{"compound": "K2H6PbO6", "space_group": "R-3", "method": "DFT (PBEsol)", "remark": "doubtful: it relaxed to a cell whose proportions differ from the given one's by over 8%", "formation energy [eV per atom]": -1.25}
{"compound": "Be2CdPbSe4", "space_group": "I-4", "method": "DFT (PBEsol)", "formation energy [eV per atom]": -0.54}
{"compound": "Hf2MoPt", "space_group": "Fm-3m", "method": "HSE06 hybrid DFT", "remark": "doubtful: it includes the strain energy of another functional's geometry", "formation energy [eV per atom]": -0.73}
{"compound": "Mg2Zn2SeTe3", "space_group": "P-4m2", "method": "rSCAN", "remark": "doubtful: it includes the strain energy of another functional's geometry", "formation energy [eV per atom]": -0.84}
{"compound": "TaNi6Cd", "space_group": "P4/mmm", "method": "r2SCAN+rVV10", "formation energy [eV per atom]": -0.15}
{"compound": "YLu2Cd3", "space_group": "P-3m1", "method": "DFT (PBEsol)", "formation energy [eV per atom]": -0.33}
{"compound": "TaW", "space_group": "Pmm2", "method": "PET-OMAD-S (machine-learned potential)", "formation energy [eV per atom]": 0.05}
{"compound": "Fr2RbBiH3F3", "space_group": "Fmm2", "method": "PBEsol+SOC", "remark": "doubtful: it includes the strain energy of another functional's geometry", "formation energy [eV per atom]": -1.26}
{"compound": "La3PS2", "space_group": "Immm", "method": "HSE06 hybrid DFT", "formation energy [eV per atom]": -2.23}
{"compound": "Hf2Ta2CN", "space_group": "Cmmm", "method": "r2SCAN+SOC", "formation energy [eV per atom]": -0.88}
{"compound": "Hf2TeSe", "space_group": "Imma", "method": "PET-OMAD-S (machine-learned potential)", "remark": "doubtful: it includes the strain energy of another functional's geometry", "formation energy [eV per atom]": -0.97}
{"compound": "ordered Sn1.5Si1.5Pb", "space_group": "P3m1", "method": "DFT (PBEsol)", "formation energy [eV per atom]": 0.29}